DFT results

According to r2SCAN, Al2O3/Al0.25Ga0.75N(0001) with N_O near the interface (2.9 Å into the amorphous Al2O3 from interface 2, the N face, (000-1), of Al0.25Ga0.75N against Al2O3, at a site bonded to 3 Al, Fermi level at the VBM of Al0.25Ga0.75N, against N2 molecules and O2 molecules) (remark: one site in one model; its depth differs with its charge; not checked against measurements) has a ΔEf, charge state +1 of 6.03 eV. According to HSE06 ΔSCF on r²SCAN+rVV10 geometries, an O atom (bonded to P and In of the surface) of reacted RuO4 (split into O3Ru (on In and P) and O (on In and P)) on bare InP(110) (coverage 0.68 per nm²) (remark: its lab check passed, but had no case like this; other products may be lower) has an O 1s core ionization energy (relative to the vacuum level of the surface with no adsorbate, calibrated using one experimental peak) of 536.12 eV. At the transition-state theory on r²SCAN+rVV10 level, the reaction B-N + HBr → B-Br + H-N of one molecule with one B-N bond in a-SiBCN containing 8 at.% H (Si28B24N54C8H10 cell) (local geometry of one site picked for a low-energy final state: 1.47 Å bond from the attacked B (3 N ligands) to the leaving N (bound to 3 B, angles to the bond 96° and 118°)) (remark: not checked against measurements; the glass is a bond-switching model; this glass's gap and easiest reactions may be those of defects; may be several orders of magnitude too high; the attacked bond doesn't fully break; no tunnelling or back reaction) shows a log10 of the reaction rate constant k in s⁻¹ at 25 °C, starting from the molecular precursor state beside the bond of -14.1 and a decadic logarithm of the rate in s⁻¹, normalised per bond, with the dissolved molecules in equilibrium with 1 bar of gas at 25 °C of -15.4. At the r²SCAN on HSE06 geometries level, a Ga–Cu defect pair (Ga_Si–Cu_i) in quartz (SiO2) (space group P3221) (charge +1, spin 1/2, about C1 symmetry, nucleus: Ga with 4 O at 1.74 to 1.91 Å, part of the defect, 2.8 Å from the atom with the most spin) (remark: the sign means little, as η is near 1) shows a nuclear quadrupole coupling constant (NQCC) of gallium-69 of 47.5 MHz. At the DD-PBE0 on HSE06 geometries level, vanadium at the Si position in beta-Si3N4 (charge -1, spin 1, about Cs symmetry, nucleus: V with 4 N at 1.88 to 1.94 Å, part of the defect and with the most spin) (remark: not checked against measurements) shows a CQ(⁵¹V) of 1.94 MHz. According to RPBE//r²SCAN+rVV10, the reaction O-InCl2* + H2O → O-InCl(OH)* + HCl (co-reactant's ligand exchange; following O-H* + InCl3 → O-InCl2* + HCl; the grafted In is bonded to one O and one OH of the surface) on bixbyite In2O3(111) with a bridging hydroxyl coverage of 3.4 OH/nm² (A = 1.78 nm² per surface cell) (remark: not checked against measurements) has an E_ads of the unreacted molecule (negative = bound) of -0.51 eV, a ΔE_rxn from the separated reactants to the separated products of 0.82 eV, an energy of the adsorbed products relative to the separated reactants, before desorption of 0.70 eV and a desorption energy of the volatile product of 0.12 eV. At the TASK level, C_O-H complex near the a-SiO2/a-InGaZnO4 interface (2.2 angstroms inside the InGaZnO4 (amorphous) from interface 2) (remark: one site in one model; a metastable level in HSE06; includes a wider rearrangement of the stack; the same calculation in HSE06 missed its lab check) shows a +2/+1 CTL referenced to the VBM of amorphous InGaZnO4 of 1.43 eV. According to r2SCAN, La on Zr's site next to a vacancy of O in HfZrO4 (space group Pc) (on the O site with 1 Hf + 2 Zr neighbours at a mean 2.11 Å, net spin 0 μB at charge +1 and 1 μB at charge 0) (remark: the host also self-traps holes; such barriers missed their lab check, and real ones can be far lower) has a classical hole-capture energy barrier from the crossing of the configuration-coordinate curves, initial charge 0 of 1.31 eV and a Marcus barrier for hole capture in charge state 0 of 1.05 eV.